DFT results

LiBiSn2O6 (R3), Zn atom occupying a Bi lattice site, 1 out of 4 by mBJ -> total magnetization of the cell 1 Bohr magnetons, maximum local spin moment 0.070 Bohr magnetons
CuS2 (Pa-3), Se substituting for S, 12.5% Se by WC -> DOS near EF (about ±0.4 eV) 0.520 states/eV per atom
TaPt3 (100) surface (Pmmn), film thickness 6.8 Å by r²SCAN -> surface energy σ 1.95 J/m²
Cd3STe2 (I-4m2) by PBEsol -> calculated E_gap 0.37 eV
frohbergite (FeTe2), (010) facet, film thickness 15.4 Å by PBE (remark: doubtful) -> DOS near EF (about ±0.2 eV) 0.580 states/eV per atom
Mo2As2O (0001) surface (R-3m), film thickness 6.3 Å by r²SCAN (remark: doubtful: it includes the strain energy of another functional's geometry) -> surface energy σ 0.71 J/m²
Y2GaAlO6 (R3), Hf atom occupying an Y lattice site (site 1 of 2), 1 out of 8 by PBE -> calculated max. energy gap near EF 3.974 eV, calculated E_LUMO − E_HOMO 0.236 eV
SnGeO4 (P2/c), neutral O monovacancy (next to 2 Ge and 1 Sn), 24-atom simulation cell by r²SCAN -> mean radial shift ⟨Δr⟩ of the defect's first neighbours (negative if inward) -0.071 Å, maximum host-atom displacement Δr_max 0.520 Å
BiBr (C2/m) by r2SCAN+D3(BJ) -> average distance from Br to its 2 nearest neighbors 2.918 Å
HfZrS3Te (P3m1) by RPBE -> DOS near EF (about ±0.4 eV) 0.206 states/eV per atom
SiGe (P3m1), P atom occupying a Si lattice site, 1 out of 18 by vdW-DF-cx (remark: doubtful: it includes the strain energy of another functional's geometry) -> ΔE_sub 0.25 eV
GaAl2AsSb2 (P3m1) by PET-OMat-S+D3(BJ) (machine-learned potential) -> isotropic shear modulus μ (Hill approximation) 31.28 GPa, VRH Young's modulus 79.43 GPa, elastic stiffness coefficient c11 105.3 GPa, elastic stiffness coefficient c12 37.40 GPa, elastic stiffness coefficient c13 29.25 GPa, elastic stiffness coefficient c33 115.2 GPa